Calculated properties

crystal; space group; system; functional; remark; result
ZrC; Fm-3m, no. 225; under (001)[110] shear, all other stress components relaxed; r²SCAN; -; "true shear stress at a shear strain of 21% 27.4 GPa; true shear stress at a shear strain of 24.5% 28.6 GPa; true shear stress at a shear strain of 28% 28.5 GPa; true shear stress at a shear strain of 31.5% 27.3 GPa"
bixbyite Y2O3; -; Ge–vacancy complex (Ge_Y–V_O), net charge -2, electron spin 1/2, host Y site with 6 bonds to O averaging 2.28 Å, symmetry close to C1; PBEsol on HSE06 geometries; -; "N↑ − N↓ summed over all Ge atoms 0.58 electrons; N↑ − N↓ summed over all O atoms 0.26 electrons; N↑ − N↓ summed over all Y atoms 0.17 electrons"
Sc-doped polar orthorhombic HfO2 (Pca2₁) with Sc on 6.25% of cation sites and charge-compensating vacancies on 1.56% of O sites; -; (001)-oriented film at -1% epitaxial strain, biaxial, one Hf30Sc2O63 special quasirandom structure, uniform switching through the Pbcm phase, oxygen ions passing through the cation planes; r2SCAN+rVV10; -; "volume per cation at the transition state 32.27 Å3; calculated bandgap energy (at the transition state) 3.59 eV"
Si0.5Ge0.5(100)-(2×1), with one H on each dimer atom; -; "etch step (*Si)Ge(OH)3 + H2O(g) → *SiH + Ge(OH)4(g) (H2O breaking the last Ge-Si back bond; once the site has reacted with 2 H2O), at the Ge that starts bonded to O at 1.78, O at 1.79, O at 1.80 and Si at 2.39 Å, whose 2.39 Å bond breaks, 1.22 nm² cell"; HSE06-D3(BJ)//r2SCAN+rVV10 with a ωB97M-V cluster correction; "not checked against measurements; one random arrangement of the alloy"; adsorption energy ΔE_ads of the unreacted species (more negative = more strongly bound) -0.43 eV
one Re atom on free-standing monolayer 1H-WSe2 with a vacancy of one W and three of its Se neighbours (cut from the upper face); -; -; r2SCAN+rVV10; this method missed its lab check; "E_b at the lowest-energy site, relative to the free atom (positive = bound) 7.90 eV; lowest-energy-site energy with respect to bulk rhenium 0.06 eV; most favorable site energy, adatom on the perfect sheet as reference -7.08 eV"
initially bare Ru(0001), then modified (added O: 11.9 per nm²); -; recoil ejection of RuO from the surface, kick along the outward normal to the group RuO as a whole with ligands that it shared with its neighbours, which has 9 Ru-Ru, 2 Ru-O and 2 O-Ru bonds to the surface and whose Ru lies 1.20 Å below the highest atom, 0.76 nm² cell at 0 K; r²SCAN; -; "mean length of its Ru-Ru bonds to the surface before the kick 2.69 Å; average Ru-O bond length to the surface before the kick 1.98 Å; average O-Ru bond length to the surface before the kick 1.99 Å; d_Ru–O (intragroup, before kick) 1.98 Å; net Bader charge on the group before the kick -0.03 e; Bader effective charge of the struck ruthenium atom before momentum transfer 0.71 e"
(101)-oriented alpha-cristobalite SiO2 with 4.9 Q3 Si-OH surface sites per nm²; -; "band of the bend of OH bonded to Si (mixed with the Si-O stretch of OH bonded to Si; motion of the slab's own bonds; 5 modes per cell) at the reacting site after the step O-SiMe3* + Al2Me6 → O-Al2Me5* + SiMe4 (earlier: SiMe3(NMe2) binds at O-H and loses NMe2 as HNMe2), computational cell 1.6 nm² in area"; r2SCAN+rVV10; the product may have lower forms; proportion of the band due to the named motion 57 %
(0001)-oriented α-Al2O3 with a hydroxylated surface (15.3 bridging OH sites/nm²); -; "band of the antisymmetric C-H stretch of CH2 bonded to C and Zn (mixed with the antisymmetric C-H stretch of CH3 bonded to C; one mode per cell) at the reacting site after the step O-SiMe3* + ZnEt2 → O-ZnEt* + SiMe3Et (earlier: SiMe3(NMe2) binds at O-H and loses NMe2 as HNMe2), computational cell 1.4 nm² in area"; GGA-PBEsol; "not checked against measurements; another conformer than in r2SCAN+rVV10; the product may have lower forms"; I_IR per cell (E ⊥ surface) 0.6 km/mol
diamond cubic Si; Fd-3m; Au on Si's site next to interstitial vanadium (V, which isn't a vacancy), charge +2, spin 1, about C2v symmetry, nucleus: Si with 4 Si at 2.35 to 2.42 Å and 1 V at 2.77 Å, 2.77 Å from the atom with the most spin, mean of 4 alike; PBEsol on HSE06 geometries; the isotropic part lacks core polarization; "isotropic HFCC of ²⁹Si -1.77 MHz; axial spin-dipolar term b of the ²⁹Si A-tensor (A∥ = a_iso + 2b) -3.77 MHz"
oxygen vacancy (V_O) close to the interface between amorphous Y2O3 and amorphous SiO2; -; 5.3 Å into the a-Y2O3 layer from interface 1, bonded to 3 Y, E_F at E_V(a-Y2O3), reference: O2 molecules; r²SCAN; "one site in one model; a lower structure may be missing; not checked against measurements"; formation energy of the +2 charge state 0.30 eV
RuSi; Pm-3m, no. 221; Cr diffusing by the vacancy mechanism, Ru-site substitutional–vacancy pair, vacancy also on the Ru site; r²SCAN; "not checked against measurements; an upper bound; sensitive to the numerical settings; activation energies built on it missed their lab check"; "migration energy for three-dimensional diffusion 3.68 eV; highest saddle-point energy for solute jumps, relative to the most stable solute–vacancy pair 3.02 eV"
amorphous mixed oxide of indium, gallium and zinc in the atomic proportions 2:1:3; -; O atom (bonded to 3 In and 1 Zn at 1.94 to 2.29 Å), undefected host, quenched structure no. 6; HSE06 on r2SCAN geometries; "such values missed their lab check; a learned potential made the glass"; C_Q (e²qQ/h) of ¹⁷O 3.63 MHz